Formula; Space group; System; Theory; Result
rhombohedral IrRu₄; R3̄m; -; hybrid DFT (HSE06); density of states N(E) averaged over approximately EF ± 0.2 eV 0.797 states/eV per atom
NbRu3; P63/mmc; (0001) surface, 4.3 Å film; hybrid DFT (HSE06); density of states N(E) averaged over approximately EF ± 0.2 eV 0.910 states/eV per atom
YbSn3; -; (111) film, about 11 Å thick; hybrid DFT (HSE06); density of states N(E) averaged over approximately EF ± 0.2 eV 0.334 states/eV per atom
tetragonal Rh₂NbCa; P4/mmm; (110) slab, t_film = 4.4 Å; rVV10; density of states N(E) averaged over approximately EF ± 0.2 eV 0.855 states/eV per atom
hexagonal Hg₃Sr; P6₃/mmc; -; DFT (PBEsol); density of states N(E) averaged over approximately EF ± 0.2 eV 0.462 states/eV per atom
cubic Sn₂Cu; Fm3̄m; (111) slab, t_film = 18.5 Å; DFT (PBEsol); density of states N(E) averaged over approximately EF ± 0.2 eV 0.427 states/eV per atom
Ni₄Pt₂Co; -; (100) film, about 8 Å thick, orientation given in the ordered crystal's axes, with palladium in place of the outermost platinum; DFT (r2SCAN); "density of states N(E) averaged over approximately EF ± 0.2 eV 0.925 states/eV per atom; spin polarization ratio near the Fermi energy -67.19 %; max. atomic spin moment ms 2.130 μ_B"
tetragonal MoTa₆; I4/mmm; -; r²SCAN+SOC; density of states N(E) averaged over approximately EF ± 0.2 eV 1.183 states/eV per atom